Computed values

At the r2SCAN+rVV10 level, the (101̄1) facet of WV₆O₁₂ in #148 (11.2 Å thick) (remark: doubtful: it includes the strain energy of another functional's geometry) shows a surface energy of 1.51 J/m².
At the DFT-PBEsol level, the (11-20) surface of SrY2S3 in P-3m1 (7.9 Å film) shows a density of states within about 0.2 eV of the Fermi level of 0.544 states/eV per atom.
According to DFT-r2SCAN, the (10-10) surface of HfPo in P63/mmc (9.6 Å film) has a density of states within about 0.2 eV of the Fermi level of 0.700 states/eV per atom.
At the DFT-r2SCAN level, AgMg₂GeTe₄ in #121 shows a lattice constant a of 6.516 Å and a lattice constant c of 12.56 Å.